Task: estimate the SevenNet-l3i5 (machine-learned potential) result for a zinc substitutional on magnesium in MgCu₅ in F4̄3m (1 in every 4 substituted).
Answer: substitutional energy 0.54 eV

Q: What does r2SCAN+rVV10 give for a cobalt substitutional on lithium in LiIO₃ in P3 (1 in every 6 substituted) (remark: doubtful: it includes the strain energy of another functional's geometry)?
A: The substitutional energy is 3.70 eV.

Task: estimate the SevenNet-l3i5 (machine-learned potential) result for a rhenium substitutional on palladium in orthorhombic PdSe₂ (1 in every 8 substituted).
Answer: substitutional energy 0.43 eV

Task: estimate the OFR2 result for Cl substituting for F (site 1 of 3) in BaBOF3 in P21/c (1 in 24) (remark: doubtful: it includes the strain energy of another functional's geometry).
Answer: substitutional energy 2.83 eV

Q: What does SOGGA11 give for a cadmium substitutional on aluminum in MoSi2-type Au₂Al (1 in every 16 substituted) (remark: doubtful: it includes the strain energy of another functional's geometry)?
A: The substitutional energy is 1.10 eV.

Q: What does DFT (PBEsol) give for an indium substitutional on cadmium in CdAl₂SnO₆ in P3̄m1 (1 in every 4 substituted)?
A: The substitutional energy is -2.62 eV.

Task: estimate the DFT (PBEsol) result for Hg substituting for Tl in Li2TlI3 in P-4m2 (1 in 4).
Answer: substitutional energy 1.55 eV

Q: What does optB88-vdW give for a magnesium substitutional on tantalum in 2H-TaS₂ in P6₃/mmc (1 in every 8 substituted) (remark: doubtful: it includes the strain energy of another functional's geometry)?
A: The substitutional energy is 1.88 eV.